the aqueous cleavage of the Si-N bond of Si(NH2)2(OH)-NHSiH3 (a cluster model of silicon nitride) by HO2⁻ (keeping its O-O bond), 3 further explicit waters, etchant at 1 mol/L, associative path / PBE0-D3(BJ)/SMD//B3LYP-D4 (remark: this method missed its lab check; ωB97M-V's Si-N barriers are far below those from measured etch rates) / Gibbs energy barrier at 25 °C (largest rise from the reactants or any minimum reached first): 51.8 kJ/mol / log10 of the Eyring rate per bond in s⁻¹ (25 °C, 1 mol/L of etchant): 3.7
4H-SiC(112̄0) with an overlayer of SiO₂, Si atom (bonded to 4 O at 1.61 to 1.63 Å; 4.8 Å into the amorphous SiO2 from the interface) in a stack / PBEsol ΔSCF on HSE06 geometries (remark: atoms' shifts narrowly missed their lab check; one small model of the interface; the frozen core made Si's shifts 12% too large in test molecules; includes this model's interface dipole) / core-level Si 2p binding-energy shift (relative to the mean line inside the 4H-SiC): 2.32 eV / initial-state part of the Si 2p shift (relative to the mean line inside the 4H-SiC): 0.74 eV / final-state (screening) part of the Si 2p shift (relative to the mean line inside the 4H-SiC): 1.58 eV
GeF₄/hydroxylated α-Al₂O₃(0001), bridging OH density 15.3 nm⁻², coverage 0.73 per nm², intact / r2SCAN+rVV10 / deformation energy of the surface: 1.02 eV / deformation energy of the adsorbate: 2.57 eV / interaction energy of the deformed adsorbate and surface: -5.07 eV / nonlocal dispersion term of the adsorption energy: -0.31 eV / zero-point energy change on adsorption: 0.03 eV / highest harmonic wavenumber of the adsorbate: 709 cm-1
monoclinic ZrO₂ in P2₁/c, monoclinic, substitutional Pt impurity at the Zr site, in its lowest form at each charge / r²SCAN (remark: not checked against measurements) / transition level above valence band (+1/0): 0.38 eV / pressure coefficient of the transition level's height above the valence band (+1/0): -1 meV/GPa / pressure coefficient of the transition level's depth below the conduction band (+1/0): 2 meV/GPa
Ta(110) with 1/4 ML of substitutional Ni in the topmost layer / r2SCAN+rVV10 (remark: the slab's magnetism may be an artefact; the added element's arrangement is assumed) / work function: 4.49 eV
wurtzite Zn₀.₆₇Mg₀.₃₃O with cerium substituted on 4.17% of cation sites and a compensating cation-vacancy concentration of 4.17% of cation sites, stress-free, one quasi-random Zn28Mg16Ce2O48 cell / LDA (remark: not checked against measurements) / lattice constant a: 3.254 Å / lattice constant c: 5.017 Å
isolated system of one neutral lutetium atom and one neutral iridium atom, lowest electronic state found, spin-unrestricted / scalar-relativistic LDA (remark: unlike r2SCAN's) / net number of unpaired spins (0.45 Å apart): 2 / net number of unpaired spins (0.8 Å apart): 0.00
AlSb in F-43m, Be on Al's site, charge -1, no free-carrier scattering / HSE06 (partly with r2SCAN force constants) + T-matrix and Boltzmann transport (remark: the same calculation in r2SCAN missed its lab check on dopants that give free carriers; the defect's scattering is probably a little low) / threshold defect concentration (lowering the lattice thermal conductivity at 300 K by 10%): 2.2e+19 cm⁻³ / threshold defect concentration (lowering the lattice thermal conductivity at 300 K by 50%): 4.3e+20 cm⁻³
Al3Lu in Pm-3m, antisite disorder, long-range order parameter 0.00, where 1 is ordered and 0 random, atoms at rest, averaged over directions / LDA + Kubo-Greenwood on PBEsol geometries (remark: not checked against measurements; the lattice partly rebuilt itself on relaxing; a cell changed shape, which a film might not allow) / residual resistivity: 103 μΩ cm
CH₃ adsorbed on Br-precovered Mo(110) with 6.2 Br atoms per nm², 1.12 nm² cell / rev-vdW-DF2 / net Bader charge on the adsorbate: -0.47 e / work function change on adsorption: -0.06 eV / highest harmonic wavenumber of the adsorbate: 2856 cm-1
β-Mo₂N(001) surface reaction Mo(NH)(OH)(ad) + H(ad) → Mo(NH)(ad) + H₂O(ad) (Mo/N termination) / harmonic transition-state theory on rev-vdW-DF2 (remark: this method missed its lab check on barriers; probably too high; only an estimate, as no saddle converged) / log10 of the forward rate constant in s⁻¹ (200 °C, per site at unit coverages): -15.2 / log10 of the forward rate constant in s⁻¹ (300 °C, per site at unit coverages): -9.7 / log10 of the forward rate constant in s⁻¹ (400 °C, per site at unit coverages): -5.9
silicon (100) surface in the 2×1 reconstruction with one chlorine atom bonded to each dimer atom, O atom (in O2S; bonded to S, and to Si of the surface) of reacted SO2 (inserted into a surface Si-Si bond), coverage 0.85 per nm² / HSE06 ΔSCF on r2SCAN+rVV10 geometries (remark: its lab check passed, but had no case like this; other products may be lower) / core-level O 1s binding energy (from the vacuum level of the adsorbate-free surface, calibrated to one measured line): 537.46 eV
La/Al co-substituted Sr₂TiO₄ (Ruddlesden-Popper phase, 1 La replacing Sr and 1 Al replacing Ti in 4 f.u.), lowest arrangement found, stress-free, space group Pmm2, the ideal Ruddlesden-Popper cell's axes a ≤ b, single domain at 0 K and fixed strain / GGA-PBEsol (remark: the same calculation in r2SCAN+rVV10 missed its lab check; a very soft mode makes the permittivity uncertain along one axis) / lowest principal static permittivity: 20.7 / middle principal static permittivity: 77.0 / highest principal static permittivity: 87.3
aqueous [Co(CH2N5)(OH)(H2O)3], trigonal bipyramidal, quartet, ligand bound by 1 ring N; ligand, in any protonation state: 5-aminotetrazolate / B3LYP-D4/C-PCM with no outer waters / O-H bond length of the most positive H: 0.971 Å / zero-point energy: 367.8 kJ/mol / coordination number of Co: 5
θ-TaN in P6̄m2, hexagonal, Ga–vacancy pair moving on the Ta sublattice, path: the lowest for long-range travel within one plane / GGA-PBEsol (remark: not checked against measurements) / migration barrier: 3.10 eV
3C-SiC in F4̄3m, cubic, substitutional In impurity at the C site, charge +2, 3 unpaired electrons, no free-carrier scattering / HSE06 (partly with r2SCAN force constants) + T-matrix and Boltzmann transport (remark: the same calculation in r2SCAN missed its lab check on dopants that give free carriers; the defect's scattering is probably a little low; leaves out scattering by the defect's spin or reorientation; may not be converged in the phonon mesh; from a small supercell, whose images affect the defect strongly) / threshold defect concentration (lowering the lattice thermal conductivity at 300 K by 10%): 3e+18 cm⁻³ / threshold defect concentration (lowering the lattice thermal conductivity at 300 K by 50%): 4.2e+19 cm⁻³
dissociative electron attachment to gas-phase TiI yielding I⁻ and Ti / PBE0-D3(BJ)//ωB97X-D3(BJ) (remark: not checked against measurements; a ground state's spin is unsure) / thermochemical threshold energy at 0 K: 0.37 eV
CH₃CHCHC(CH₃)O on the Al/Sc-terminated (111) surface of Al₃Sc / optB88-vdW//rev-vdW-DF2 (remark: the same calculation in rev-vdW-DF2 missed its lab check) / adsorption energy (negative if bound): -2.30 eV / formation energy (against CH4(g), H2O(g) and H2(g)): 3.01 eV
amorphous In-Ga-Zn oxide (In:Ga:Zn = 1:2:1), O atom (bonded to 1 In, 2 Ga and 1 Zn at 1.89 to 2.29 Å), defect-free, quenched sample 3 / r2SCAN with semicore states (remark: such values missed their lab check; a learned potential made the glass; the sign means little, as η is near 1) / quadrupole coupling C_Q of ¹⁷O: 0.68 MHz
Cu in Fm3̄m, cubic, O_i–S_Cu defect pair, 108-site supercell, 2.64 Å apart, sharing no host neighbours, O beside 5 Cu / r²SCAN / displacement of S off the lattice site: 0.68 Å
gas-phase reaction SiH2Cl2 → SiCl2 + H2 / ωB97M-V//PBE0-D3(BJ) (remark: this method missed its lab check on main-group barriers) / activation enthalpy at 298 K (one step): 306.7 kJ/mol
amorphous In-Ga oxide (In:Ga = 1:2), O atom (bonded to 3 Ga; 3.60 Å from the defect) at an O vacancy holding one H (charge +1; as H on metal; the missing O was bonded to 4 Ga; nearest metals Ga at 1.8 Å, Ga at 2.0 Å, Ga at 2.2 Å, Ga at 2.2 Å and Ga at 3.3 Å) / r²SCAN (remark: such values missed their lab check; a learned potential made the glass) / quadrupole coupling C_Q of ¹⁷O: 6.09 MHz / field-gradient asymmetry η: 0.28
the product complex of the gas-phase abstraction Ir(MeCp)(chd) + O → Ir(cyclo[C(CH2)CHCHCHCH])(chd) + OH, triplet; chd: 1,3-cyclohexadiene / PW6B95-D3(BJ)//ωB97X-D3(BJ) (remark: not checked against measurements) / enthalpy at 298 K relative to the separated reactants: -125.5 kJ/mol
rutile GeO₂ in P4₂/mnm, tetragonal, O vacancy, charge +1, spin 1/2, about C2v symmetry, nucleus: Ge with 5 O at 1.78 to 1.85 Å, 3.7 Å from the atom with the most spin / r2SCAN on HSE06 geometries (remark: this charge is never the stable one; the isotropic part lacks core polarization) / isotropic ⁷³Ge hyperfine coupling a: -18.2 MHz / axial ⁷³Ge hyperfine coupling b (A∥ = a + 2b): -1.02 MHz